formula & space group & system & method & result \\
\hline
Pb$_{2}$Zn$_{2}$Se$_{3}$Te & R3m & - & LDA & theoretical band gap 0.24 eV \\
ZrTiNi$_{2}$Cu$_{2}$In$_{2}$ & P$\bar{4}$m2 & - & MACE-MPA-0 (machine-learned potential) & volume 15.5 Å³/atom \\
Cd4ZnSe2Te3 & R3m & - & PBEsol & lowest optical-branch frequency at the BZ center (negative for an imaginary mode) 21.71 cm^-1 \\
YCo$_{2}$Si$_{2}$ & I4/mmm & cell parameters taken from CaCo$_{2}$Si$_{2}$ & HSE06 & lowest optical-branch frequency at the BZ center (negative for an imaginary mode) 171.8 cm^-1 \\